a-Hf0.5Zr0.5O2/a-SiO2 interface with a nearby oxygen vacancy, 1.3 Å into the amorphous Hf0.5Zr0.5O2 from interface 2, total charge +1, reaction: H in the O vacancy → the vacancy + H on a nearby anion by HSE (remark: one path at one site in one model; not checked against measurements) → forward barrier 2.63 eV, reverse barrier 0.38 eV, reaction energy (final less initial state) 2.26 eV
regular aluminum–oxygen bond near the interface of Al2O3 on GaN(0001), 1.1 Å into the amorphous Al2O3 from interface 2, the N face, (000-1), of GaN against Al2O3, total charge 0, reaction: Al-O + H2 → Al-H + H-O by RPBE (remark: one path at one site in one model; not checked against measurements) → forward barrier 1.81 eV, reverse barrier 0.28 eV, reaction energy (final less initial state) 1.53 eV
an O vacancy near the interface of SiO2 on the polar faces of 4H-SiC (model 3), 0.7 Å into the amorphous SiO2 from interface 1, the Si face, (0001), of 4H-SiC against SiO2, total charge 0, reaction: among the atoms of Si-Si + H2, a step that breaks H-H and forms Si-H and Si-H by r²SCAN (remark: one path at one site in one model; a more direct path may be much lower; not checked against measurements) → forward barrier 1.23 eV, reverse barrier 3.21 eV
regular aluminum–oxygen bond near the interface of Al2SiO5 on GaN(0001), 1.1 Å into the amorphous Al2SiO5 from interface 2, the N face, (000-1), of GaN against Al2SiO5, total charge 0, reaction: Al-O + H2 → Al-H + H-O by HISS (remark: one path at one site in one model; the bonds that change differ from those named; not checked against measurements) → forward barrier 1.36 eV